Neutral interstitial Rh (Rh<sub>i</sub>) in Li1 Rh1 Se2 (P-3m1) (calculated in a cell of 36 atoms) was studied in MGGAC, where its R at 589 nm equals 40.19 %, its refractive index at a wavelength of 589 nm equals 3.551, its k at 589 nm equals 1.743 and its refractive index at a wavelength of 193 nm equals 2.069. Within LDA, the (110) facet of In1 Ir8 (I4/mmm) (t<sub>film</sub> = 11.6 Å) is found to have a work function of 5.5 eV. The (010) surface of Na2AuCoO4 (Amm2) (9.0 Å film) was studied in PBEsol (remark: not the ground state), where its work function equals 4.0 eV. Bi4Sb2Se9 (C2/m) was studied in HSE06+D3, where its computed energy gap equals 0.9 eV.